Sn₂Ca₄Se₅S [C2, no. 5]; PET-OMAD-S (machine-learned potential); transverse speed of sound in a polycrystal: 2.559 km/s; elastic Debye temperature: 288.1 K
Zn₂CdMgTeS₃ [Cm, no. 8]; SevenNet-0+D3(BJ) (machine-learned potential); transverse speed of sound in a polycrystal: 1.896 km/s; elastic Debye temperature: 222.2 K
Al₃GaAs₄ [Pm, no. 6]; PBEsol; transverse speed of sound in a polycrystal: 3.087 km/s; elastic Debye temperature: 360.3 K
Sc4SbAs3 [Pm-3m]; PET-OMAD-S (machine-learned potential); transverse speed of sound in a polycrystal: 2.916 km/s; elastic Debye temperature: 349.6 K
Ga₂Al₄SbAs₅ [R3, no. 146]; MACE-MPA-0 (machine-learned potential); transverse speed of sound in a polycrystal: 2.750 km/s; elastic Debye temperature: 314.8 K
AlCuPt₂ [Pmmm, no. 47]; PBEsol; transverse speed of sound in a polycrystal: 2.393 km/s; elastic Debye temperature: 334.8 K
TaNa₃Se₃S [Cm, no. 8]; SevenNet-0 (machine-learned potential); transverse speed of sound in a polycrystal: 1.238 km/s; elastic Debye temperature: 131.3 K
AuCs₂Cl [Cmcm, no. 63]; PBEsol; transverse speed of sound in a polycrystal: 1.110 km/s; elastic Debye temperature: 107.8 K
Mg₄STe₂Se [Pm, no. 6]; LDA+SOC; transverse speed of sound in a polycrystal: 2.032 km/s; elastic Debye temperature: 225.1 K
SnSr₂SiO₆ [P2₁, no. 4]; PBEsol; transverse speed of sound in a polycrystal: 2.730 km/s; elastic Debye temperature: 365.9 K
Au₄K₄SeS₃ [Pm, no. 6]; PBEsol; transverse speed of sound in a polycrystal: 0.980 km/s; elastic Debye temperature: 104.0 K
ScAsSe₃ [P2₁/m, no. 11]; r2SCAN; transverse speed of sound in a polycrystal: 1.958 km/s; elastic Debye temperature: 223.1 K
Al₄PAs₂Sb [R3m, no. 160]; PBEsol; transverse speed of sound in a polycrystal: 3.217 km/s; elastic Debye temperature: 370.8 K
NiGdAs [P6₃/mmc, no. 194]; PBEsol; transverse speed of sound in a polycrystal: 2.453 km/s; elastic Debye temperature: 311.3 K
InTlCaBr₃Cl [Cm, no. 8]; PET-OMAD-S (machine-learned potential); transverse speed of sound in a polycrystal: 1.179 km/s; elastic Debye temperature: 122.0 K
Hg₄CdSeS₂Te₂ [Cm, no. 8]; SevenNet-l3i5 (machine-learned potential); transverse speed of sound in a polycrystal: 1.320 km/s; elastic Debye temperature: 140.4 K
Ga₃Mo₃Nb₃Ti₂Sc [Cmm2, no. 35]; PET-OMAD-S (machine-learned potential); transverse speed of sound in a polycrystal: 2.838 km/s; elastic Debye temperature: 373.9 K
InScTe₃ [P2₁/m, no. 11]; optB88-vdW; transverse speed of sound in a polycrystal: 1.540 km/s; elastic Debye temperature: 157.2 K
Rb2Li4PSb [Pmm2]; HISS+SOC; transverse speed of sound in a polycrystal: 2.101 km/s; elastic Debye temperature: 233.3 K
Cr₂CaAs₂ [P-3m1, no. 164]; PBEsol (remark: not the ground state); transverse speed of sound in a polycrystal: 2.648 km/s; elastic Debye temperature: 322.7 K
Ca₄SeSF₄ [Cmmm, no. 65]; PBE0; transverse speed of sound in a polycrystal: 2.634 km/s; elastic Debye temperature: 341.5 K
CdMgSSe [Pm]; PBEsol; transverse speed of sound in a polycrystal: 1.977 km/s; elastic Debye temperature: 225.8 K
Zn₄TeSe₃ [Cm, no. 8]; Stillinger-Weber (force field); transverse speed of sound in a polycrystal: 1.665 km/s; elastic Debye temperature: 177.5 K
AlB2P2Sb [P3m1]; HSE06; transverse speed of sound in a polycrystal: 4.618 km/s; elastic Debye temperature: 594.6 K
Ga2SSe2 [Cm]; PBEsol; transverse speed of sound in a polycrystal: 2.123 km/s; elastic Debye temperature: 245.2 K
KRb3Mg4Bi4 [I4mm]; PBEsol; transverse speed of sound in a polycrystal: 1.591 km/s; elastic Debye temperature: 161.2 K
AuCuLa₁₀ [I4/mmm, no. 139]; SevenNet-l3i5 (machine-learned potential) (remark: doubtful: it relaxed to a cell whose proportions differ from the given one's by over 8%); transverse speed of sound in a polycrystal: 1.078 km/s; elastic Debye temperature: 112.3 K
PdK₂S₂ [Cmc2₁, no. 36]; HSE06; transverse speed of sound in a polycrystal: 2.101 km/s; elastic Debye temperature: 239.3 K
Ca₄BaTe₅ [C2/m, no. 12]; PBEsol; transverse speed of sound in a polycrystal: 2.208 km/s; elastic Debye temperature: 227.0 K
Hg2AsI2 [P-1]; HSE06+D3(BJ); transverse speed of sound in a polycrystal: 1.130 km/s; elastic Debye temperature: 118.1 K
GaAlSrS₂Se₂ [Ama2, no. 40]; PET-OMat-S (machine-learned potential); transverse speed of sound in a polycrystal: 2.245 km/s; elastic Debye temperature: 250.3 K
AlInScZr [I4/mmm, no. 139]; PET-MAD-S 1.6 (machine-learned potential); transverse speed of sound in a polycrystal: 2.864 km/s; elastic Debye temperature: 345.9 K